The (100) surface of SrAu2ZnSn in I-4m2 (8.8 Å film) was studied in DFT-HSE06, where its density of states within about 0.2 eV of the Fermi level equals 0.345 states/eV per atom. The (100) surface of Zn2Ga2Al3 in C2/m (17.1 Å film) was studied in r²SCAN+SOC, where its density of states within about 0.2 eV of the Fermi level equals 0.335 states/eV per atom. monoclinic intermetallic Zr₂Pt₂Ga in C2/c was studied in MS-PBEl, where its density of states within about 0.2 eV of the Fermi level equals 0.774 states/eV per atom. Within DFT-PBEsol, a (110) slab of tetragonal titanium vanadium carbide (TiVC) in I4̄2d (9.7 Å thick layer) is found to have a density of states within about 0.2 eV of the Fermi level of 0.946 states/eV per atom. A (100) slab of tetragonal zirconium germanide (Zr₂Ge) in I4/mmm (5.8 Å thick layer) was studied in DFT-PBEsol, where its density of states within about 0.2 eV of the Fermi level equals 1.170 states/eV per atom. Within DFT-r2SCAN, the (100) surface of IrNiSi in P4/nmm (12.2 Å film) is found to have a density of states within about 0.2 eV of the Fermi level of 0.762 states/eV per atom. The (11-20) surface of Mg2Ag3In in P-3m1 (4.7 Å film) was studied in r²SCAN+D3(BJ)-ATM (remark: doubtful), where its density of states within about 0.2 eV of the Fermi level equals 0.335 states/eV per atom. A (001) slab of orthorhombic zirconium iridium silicide (ZrIr₂Si) in Cmcm (6.9 Å thick layer) was studied in v2-sregTM, where its density of states within about 0.2 eV of the Fermi level equals 0.739 states/eV per atom. cubic intermetallic CaMgAgGa in F4̄3m was studied in DFT-PBEsol, where its density of states within about 0.2 eV of the Fermi level equals 0.471 states/eV per atom, its mean Fermi velocity equals 7.406 10⁵ m/s, its shear modulus (Hill average) equals 21.78 GPa, its Young's modulus (Hill average) equals 57.29 GPa, its elastic constant C11 equals 68.25 GPa and its elastic constant C12 equals 43.33 GPa. The (10-11) surface of Cu2Sb3 in R-3c (14.0 Å film) was studied in DFT (LDA), where its density of states within about 0.2 eV of the Fermi level equals 0.427 states/eV per atom. A (001) slab of monoclinic intermetallic Pd₈Au₃ in C2/m (9.7 Å thick layer) was studied in DFT-HSE06, where its density of states within about 0.2 eV of the Fermi level equals 0.935 states/eV per atom. Within DFT-HSE06, the (11-20) surface of CaPdAgZn in R3m (8.8 Å film) is found to have a density of states within about 0.2 eV of the Fermi level of 0.383 states/eV per atom.